Simulation summary

compound, symmetry, method, result
monoclinic PdS₂Se₄Ta₂, "C2/m, no. 12", r2SCAN+rVV10, number of electrons in occupied 4d states per Pd atom 8.9; occupied Pd 4d band centre relative to E_F -3.41 eV; number of electrons in occupied 5d states per Ta atom 3.7; number of electrons in occupied 4p states per Se atom 4.3; occupied Se 4p band centre relative to E_F -3.21 eV; number of electrons in occupied 3p states per S atom 4.4
monoclinic Bi₄Pd₂Pt, "C2/m, no. 12", r2SCAN+rVV10, DOS at the Fermi level 0.42 per eV per atom
orthorhombic Ge₄Ni₃Y₂, "Cmce, no. 64", DFT-r2SCAN, Y 4d partial density of states at the Fermi level per eV per Y atom 0.60; Ni 3d partial density of states at the Fermi level per eV per Ni atom 0.61; Ge 4s partial density of states at the Fermi level per eV per Ge atom 0.037; Ge 4p partial density of states at the Fermi level per eV per Ge atom 0.29
chalcopyrite AgAlS₂, -, r2SCAN with spin–orbit coupling, valence-band spin splitting Δ_v 5 meV; conduction band spin-splitting energy 0.00 meV